GaIr₂ (space group #10) | r2SCAN+rVV10 | density of states N(E) averaged over approximately E_F ± 0.4 eV: 0.512 states/eV per atom